First-principles data

Compound; Space group; Functional; net spin moment [μB per atom]
rhombohedral Ir2NiAu2; R-3m; DFT-LDA; 0.0